First-principles data

According to r²SCAN+rVV10, tricarbonyl(trimethylenemethane)ruthenium adsorbed on chlorinated monoclinic HfO2(-111) surface with 2.3 terminal and 6.9 bridging Cl atoms per nm² (1.31 nm² supercell) (remark: includes the strain of a crowded layer) has a Δμ per cell on adsorption (positive for positive end outward) of 0.13 e Å, a ΔE_ZPE of adsorption of 0.01 eV and an entropy change upon adsorption within the harmonic approximation, T = 250 °C, p = 1 bar of -172 J/(mol K). At the r²SCAN+rVV10 level, (1-ethyl-1,4-cyclohexadiene)(ethylbenzene)ruthenium adsorbed on wz-CoO(0001) with 5.7 bridging OH nm⁻², as a model of the native oxide on cobalt (1.40 nm² supercell) (remark: crowded by its periodic images) shows a Δμ per cell on adsorption (positive for positive end outward) of 0.40 e Å, a ΔE_ZPE of adsorption of 0.02 eV and an entropy change upon adsorption within the harmonic approximation, T = 250 °C, p = 1 bar of -202 J/(mol K).